Computed values

formula & space group & method & heat of formation [eV/atom] \\
\hline
ordered CdS0.4Se0.4Te0.2 & No. 44 & PET-OMAD-S (machine-learned potential) & -0.54 \\